Simulation summary

With HSE06 hybrid DFT, we obtain for a missing O atom paired with a Sn substitutional on Hf (v_O–Sn_Hf) in monoclinic hafnia (charge +1, spin 1/2, on the O site with 3 Hf at a mean 2.08 Å, about C1 symmetry, nucleus: Hf with 6 O at 2.01 to 2.21 Å, 3.38 Å from the atom with the most spin) (remark: this charge is never the stable one; the isotropic part lacks core polarization) an isotropic ¹⁷⁷Hf hyperfine coupling a of 12.2 MHz and an axial ¹⁷⁷Hf hyperfine coupling b (A∥ = a + 2b) of 1.41 MHz.

Calculations on a missing Si atom (v_Si) in tetragonal hafnium orthosilicate (HfSiO4) [I41/amd] (charge -2, spin 1, about C2 symmetry, nucleus: Hf with 8 O at 1.98 to 2.42 Å, 2.13 Å from the atom with the most spin, mean of 2 alike) with DD-PBE0 on HSE06 geometries (remark: this charge is never the stable one; the isotropic part lacks core polarization) yield an isotropic ¹⁷⁷Hf hyperfine coupling a of -0.11 MHz and an axial ¹⁷⁷Hf hyperfine coupling b (A∥ = a + 2b) of 0.74 MHz.

Calculations on a missing Zr atom paired with a missing O atom (v_Zr–v_O) in monoclinic HZO (HfZrO4) [Pc] (polar orthorhombic phase, Hf and Zr in alternate (001) planes, charge -3, spin 1/2, on the O site with 1 Hf and 2 Zr at a mean 2.11 Å, about C1 symmetry, nucleus: Hf with 6 O at 2.02 to 2.22 Å, 3.53 Å from the atom with the most spin) with r²SCAN on HSE06 geometries (remark: the isotropic part lacks core polarization) yield an isotropic ¹⁷⁷Hf hyperfine coupling a of 199 MHz and an axial ¹⁷⁷Hf hyperfine coupling b (A∥ = a + 2b) of 8.88 MHz.